Simulation summary

Ho2O11Te4 (space group C2/c, No. 15) by r²SCAN shifted to the HSE06 gap (remark: 4f levels left out) => energy at which direct absorption first reaches 1 per micrometre 4.73 eV, computed excess of the optical onset over the energy gap 0.11 eV, energy at which direct absorption first reaches 10 per micrometre 4.85 eV, direct-transition absorption coefficient α(589 nm) 0.00 per μm, ideal solar cell efficiency η (thickness L = 0.5 μm, direct absorption) 0.0 %
ErFe3(BO3)4 (space group R32) by r²SCAN+U shifted to the HSE06 gap (remark: 4f levels left out) => energy at which direct absorption first reaches 1 per micrometre 3.91 eV, computed excess of the optical onset over the energy gap 0.11 eV, energy at which direct absorption first reaches 10 per micrometre 4.12 eV, direct-transition absorption coefficient α(589 nm) 0.00 per μm, ideal solar cell efficiency η (thickness L = 0.5 μm, direct absorption) 0.1 %
Br2F4ReTl2 (space group C2/m, No. 12) by r²SCAN+rVV10 shifted to the HSE06 gap => energy at which direct absorption first reaches 1 per micrometre 3.25 eV, computed excess of the optical onset over the energy gap 0.10 eV, energy at which direct absorption first reaches 10 per micrometre 4.81 eV, direct-transition absorption coefficient α(589 nm) 0.00 per μm, ideal solar cell efficiency η (thickness L = 0.5 μm, direct absorption) 1.5 %
sodium lead yttrium fluoride (NaPbYF6) (space group P42nm, No. 102) by r²SCAN shifted to the HSE06 gap + SOC => energy at which direct absorption first reaches 1 per micrometre 6.04 eV, computed excess of the optical onset over the energy gap 0.00 eV, energy at which direct absorption first reaches 10 per micrometre 6.05 eV, direct-transition absorption coefficient α(589 nm) 0.00 per μm, ideal solar cell efficiency η (thickness L = 0.5 μm, direct absorption) 0.0 %
Li4CuNpO6 (space group C2) by r²SCAN shifted to the HSE06 gap => energy at which direct absorption first reaches 1 per micrometre 3.14 eV, computed excess of the optical onset over the energy gap 0.15 eV, energy at which direct absorption first reaches 10 per micrometre 4.15 eV, direct-transition absorption coefficient α(589 nm) 0.00 per μm, ideal solar cell efficiency η (thickness L = 0.5 μm, direct absorption) 2.2 %
maricite-type sodium iron phosphate by r²SCAN+U shifted to the HSE06 gap => energy at which direct absorption first reaches 1 per micrometre 4.17 eV, computed excess of the optical onset over the energy gap 0.26 eV, energy at which direct absorption first reaches 10 per micrometre 6.09 eV, direct-transition absorption coefficient α(589 nm) 0.00 per μm, ideal solar cell efficiency η (thickness L = 0.5 μm, direct absorption) 0.0 %
Gd3LiS7Si (space group P63, No. 173) by r²SCAN shifted to the HSE06 gap => energy at which direct absorption first reaches 1 per micrometre 3.18 eV, computed excess of the optical onset over the energy gap 0.26 eV, energy at which direct absorption first reaches 10 per micrometre 3.44 eV, direct-transition absorption coefficient α(589 nm) 0.00 per μm, ideal solar cell efficiency η (thickness L = 0.5 μm, direct absorption) 2.8 %
LiMnF5 (space group Pmmn) by r²SCAN+U shifted to the HSE06 gap => energy at which direct absorption first reaches 1 per micrometre 4.48 eV, computed excess of the optical onset over the energy gap 0.72 eV, energy at which direct absorption first reaches 10 per micrometre 4.99 eV, direct-transition absorption coefficient α(589 nm) 0.00 per μm, ideal solar cell efficiency η (thickness L = 0.5 μm, direct absorption) 0.0 %